Calculated properties

Q: What does r2SCAN+SOC give for Yb3Co intermetallic (space group Pnma) (remark: 4f levels left out)?
A: The calculated electronic band gap is 0.00 eV.

Task: estimate the r2SCAN+SOC result for LaPdSn (space group P-62m).
Answer: calculated electronic band gap 0.00 eV

Q: What does PBEsol0 give for Mg4SeSnTe4 (space group Cm)?
A: The calculated electronic band gap is 2.60 eV.

Q: What does TM give for FePdSb4 (space group P21/c)?
A: The calculated electronic band gap is 0.00 eV.